{"compound": "SiHMe3 adsorbed on bare β-Si3N4(0001)", "system": "coverage 0.67 per nm², reacted: split into SiC2H7 (on N and Si) and CH3 (on Si), 1 Si-C bond opened", "method": "HSE06-D3//r2SCAN+rVV10", "remark": "not checked against measurements; the surface is metastable, as it has a lower form; other products may be lower", "ΔE_ads, reactive, from the gas phase (exothermic < 0) [eV]": -4.59}
{"compound": "W(NtBu)2(NMe2)2 adsorbed on bare AlN(10-10)", "system": "coverage 0.59 per nm², reacted: split into WC10H24N3 (on Al and N) and C2H6N (on Al), 1 W-N bond opened", "method": "rev-vdW-DF2//r2SCAN+rVV10", "remark": "not checked against measurements; other products may be lower", "ΔE_ads, reactive, from the gas phase (exothermic < 0) [eV]": -4.63}